r2SCAN meta-GGA predicts that a Zn atom (bonded to 4 O; 3.95 Å from the defect) at an O vacancy (charge +2; the missing O was bonded to 1 Ga and 2 Zn; nearest metals Zn at 1.7 Å, Ga at 2.6 Å, Zn at 3.1 Å, Zn at 3.2 Å and Ga at 3.3 Å) in amorphous Ga-Zn oxide (Ga:Zn = 1:2) (remark: such values missed their lab check; a learned potential made the glass) has a QCC C_Q for Zn-67 of 48.0 MHz and an asymmetry parameter η of the electric field gradient tensor of 0.17.
r2SCAN meta-GGA gives a Zn atom (neighbours O at 1.87, 1.92, 2.11 and 2.17 Å; nearest metal Zn at 3.07 Å; 2.75 Å from the defect) at interstitial H (charge +1; as a hydroxyl; nearest metals Zn at 2.3 Å, Zn at 2.4 Å, Zn at 2.8 Å, Zn at 2.8 Å and Zn at 2.8 Å) in amorphous In-Zn-O with In:Zn = 1:5 (remark: such values missed their lab check; a learned potential made the glass; the sign means little, as η is near 1) a QCC C_Q for Zn-67 of -40.6 MHz and an asymmetry parameter η of the electric field gradient tensor of 0.93.
LAK on r2SCAN geometries predicts that a Zn atom (bonded to 4 O; 3.39 Å from the defect) at interstitial H (charge -1; as H on metal; nearest metals In at 1.8 Å, Zn at 2.4 Å, Zn at 2.5 Å, In at 2.8 Å and Zn at 3.0 Å) in amorphous phase of In-Ga-Zn-O with 2:1:3 cation stoichiometry (remark: such values missed their lab check; a learned potential made the glass; usually not the lowest form at this charge) has a QCC C_Q for Zn-67 of -28.7 MHz.
LAK on r2SCAN geometries predicts that a Zn atom (bonded to 4 O; to 3 O without the defect; 2.30 Å from the defect) at interstitial H (charge -1; as a hydroxyl; nearest metals Zn at 2.3 Å, Ga at 2.5 Å, Ga at 3.1 Å, Zn at 3.4 Å and Ga at 3.4 Å) in amorphous Ga-Zn-O with Ga:Zn = 2:1 (remark: such values missed their lab check; a learned potential made the glass; metals trap two of the electrons) has a QCC C_Q for Zn-67 of 14.3 MHz.
LAK on r2SCAN geometries gives a Zn atom (bonded to 4 O; 3.20 Å from the defect) at an O vacancy with one H 2.3 Å away (charge -1; as H on metal; the missing O was bonded to 1 Ga and 3 Zn; the metals nearest to the vacant site are Ga at 1.5 Å, Zn at 1.7 Å, Zn at 1.7 Å, Zn at 2.6 Å and In at 3.4 Å) in amorphous In-Ga-Zn oxide (In:Ga:Zn = 1:3:6) (remark: such values missed their lab check; a learned potential made the glass; metals trap two of the electrons, and in HSE06 such forms are almost never as stable as charge +1) a QCC C_Q for Zn-67 of -17.4 MHz.
LAK on r2SCAN geometries gives a Zn atom (bonded to 4 O; 3.29 Å from the defect) at two interstitial H from a split H2 (charge 0; as one H on metal and a hydroxyl; the metals nearest to either H are Zn at 1.6 Å, Zn at 1.7 Å, Zn at 2.5 Å, Zn at 2.5 Å and In at 2.7 Å) in amorphous In-Zn oxide (In:Zn = 1:3) (remark: such values missed their lab check; a learned potential made the glass; includes a lasting rearrangement of the glass) a QCC C_Q for Zn-67 of 21.5 MHz.
r2SCAN meta-GGA gives a Zn atom (bonded to 4 O; 3.21 Å from the defect) at an O vacancy holding one H (charge -1; as H on metal; the missing O was bonded to 2 In, 1 Ga and 1 Zn; nearest metals Ga at 1.8 Å, In at 2.1 Å, In at 2.2 Å, Zn at 2.2 Å and In at 3.5 Å) in amorphous In-Ga-Zn oxide (In:Ga:Zn = 5:1:3) (remark: such values missed their lab check; a learned potential made the glass; it may ionize in a larger cell; metals trap two of the electrons, and in HSE06 such forms are almost never as stable as charge +1; the sign means little, as η is near 1) a QCC C_Q for Zn-67 of 19.6 MHz and an asymmetry parameter η of the electric field gradient tensor of 0.98.
HSE06 on r2SCAN geometries predicts that a Zn atom (bonded to 4 O at 1.88 to 2.16 Å) in amorphous phase of In-Ga-Zn-O with 1:4:1 cation stoichiometry (defect-free, melt-quenched sample 5) (remark: such values missed their lab check; a learned potential made the glass) has a QCC C_Q for Zn-67 of 29.8 MHz.
r2SCAN meta-GGA gives a Zn atom (bonded to 4 O; 3.36 Å from the defect) at an O vacancy (charge +2; the missing O was bonded to 1 In, 1 Ga and 1 Zn; nearest metals Zn at 1.9 Å, In at 2.2 Å, Zn at 2.5 Å, Ga at 3.1 Å and Zn at 3.4 Å) in amorphous phase of InGaZnO4 (270 K/ps quench) (remark: such values missed their lab check; a learned potential made the glass; includes a lasting rearrangement of the glass) a QCC C_Q for Zn-67 of 27.8 MHz and an asymmetry parameter η of the electric field gradient tensor of 0.14.
HSE06 on r2SCAN geometries predicts that a Zn atom (bonded to 5 O; 3.53 Å from the defect) at interstitial H (charge -1; as H on metal; nearest metals Zn at 1.6 Å, Zn at 1.8 Å, Ga at 3.1 Å, Ga at 3.2 Å and Zn at 3.3 Å) in amorphous Ga-Zn-O with Ga:Zn = 1:1 (remark: such values missed their lab check; a learned potential made the glass; usually not the lowest form at this charge) has a QCC C_Q for Zn-67 of 17.5 MHz.
r2SCAN meta-GGA gives a Zn atom (bonded to 4 O; 3.77 Å from the defect) at interstitial H (charge -1; as H on metal; nearest metals Zn at 1.6 Å, In at 2.2 Å, Zn at 2.4 Å, In at 3.1 Å and Zn at 3.1 Å) in amorphous In-Zn-O with In:Zn = 1:2 (remark: such values missed their lab check; a learned potential made the glass; usually not the lowest form at this charge; the sign means little, as η is near 1) a QCC C_Q for Zn-67 of 9.0 MHz and an asymmetry parameter η of the electric field gradient tensor of 0.97.
HSE06 on r2SCAN geometries predicts that a Zn atom (bonded to 4 O; 3.61 Å from the defect) at interstitial H (charge -1; as H on metal; nearest metals Zn at 1.8 Å, In at 1.9 Å, Zn at 2.3 Å, Zn at 2.9 Å and In at 3.5 Å) in amorphous In-Zn-O with In:Zn = 2:1 (remark: such values missed their lab check; a learned potential made the glass; usually not the lowest form at this charge; the sign means little, as η is near 1) has a QCC C_Q for Zn-67 of -21.2 MHz.